- BaRh2F12 (P-1): HSE06+D3(BJ) largest spin moment on one atom 1.135 μB
- BaRhBiO6 (P312), (11-20) surface plane, film thickness 10.8 Å: BEEF-vdW largest spin moment on one atom 0.660 μB
- AgTaF6 (P42/mcm), tin substitutional on tantalum, 1/4 substitution: DFT-r2SCAN largest spin moment on one atom 0.206 μB
- MnSbS2Cl (Pnma), (010) surface plane, film thickness 5.7 Å: DFT-r2SCAN (remark: not the ground state) largest spin moment on one atom 4.418 μB
- LaCrOSe2 (C2/m), (010) surface plane, film thickness 7.7 Å: r2SCAN+rVV10 largest spin moment on one atom 3.418 μB
- CsCeS2 (R-3m): DFT-r2SCAN largest spin moment on one atom 0.980 μB
- Na6CoSe4 (P63mc): DFT-PBEsol largest spin moment on one atom 2.165 μB
- FrK2CrO4 (I-42m), (100) surface, 9.6 Å film: DFT-r2SCAN largest spin moment on one atom 0.934 μB
- TiIr2RhAl4 (R-3m), (11-20) surface plane, film thickness 4.3 Å: DFT-r2SCAN (remark: not the ground state) largest spin moment on one atom 0.000 μB
- BaCoTe2O8 (C2/m), (100) surface plane, film thickness 4.2 Å: DFT-PBEsol largest spin moment on one atom 0.490 μB
- hexagonal U3O8: DFT-r2SCAN largest spin moment on one atom 0.593 μB
- Rb2FeF5 (P4/mmm): DFT-r2SCAN (remark: not the ground state) largest spin moment on one atom 4.262 μB [experiment: Rb2FeF5 (Pnma): ordered moment 3.5 μB (for Fe, extrapolated to 0 K)]
- LiFeTi2O6 (R3): r2SCAN+rVV10 (remark: not the ground state) largest spin moment on one atom 4.017 μB
- KNaMnH6 (F-43m): DD-r2SCANH largest spin moment on one atom 3.347 μB
- IrAu5 (P-1): DFT-r2SCAN (remark: doubtful) largest spin moment on one atom 0.571 μB
- NbVI6 (P-31m), neutral lithium interstitial defect, 24-atom supercell: r2SCAN+D3(BJ)-ATM largest spin moment on one atom 2.576 μB
- BaAgVTe3 (P21/m), (100) surface plane, film thickness 7.8 Å: HISS largest spin moment on one atom 2.298 μB
- KCrOsO6 (P312), (11-20) surface plane, film thickness 5.1 Å: DFT (LDA) (remark: not the ground state) largest spin moment on one atom 0.954 μB
- Pu2O3 (P-3m1), (10-11) surface plane, film thickness 8.5 Å: DFT-r2SCAN largest spin moment on one atom 5.070 μB
- K4Re2OCl10 (Fmmm): DFT (LDA) (remark: not the ground state) largest spin moment on one atom 0.758 μB
- HfGeO4 (I41/a), ruthenium substitutional on hafnium, 25% Ru substitution: DFT-PBEsol (remark: doubtful: differences from other cells or methods may come from unequal k-meshes, smearings or other settings) largest spin moment on one atom 1.237 μB
- Cs2Rb2RhO4 (Cm): M06-SX largest spin moment on one atom 1.774 μB, median energy of the optical transitions 8.484 eV
- Cu2FeAlO4 (P-3m1): DFT-HSE06 largest spin moment on one atom 4.142 μB
- double perovskite In2MnNiO6, (010) surface plane, film thickness 10.6 Å: vdW-DF2 largest spin moment on one atom 2.761 μB